DFT results

| Crystal | Symmetry | Theory | Result |
|---|---|---|---|
| Na2BaSiO4 | I-42m | r2SCAN | hole mass (in the ab plane) 5.4 m_e; hole mass (along c) 3.8 m_e |
| Cd<sub>2</sub>NaF<sub>5</sub> | Cmcm | r2SCAN shifted to the HSE06 gap | onset of direct absorption at 1 per μm 6.24 eV; calculated onset above band gap 0.80 eV; onset of direct absorption at 10 per μm 6.80 eV; direct absorption at 589 nm 0.00 per μm; efficiency of an ideal solar cell 0.5 μm thick by direct absorption 0.0 % |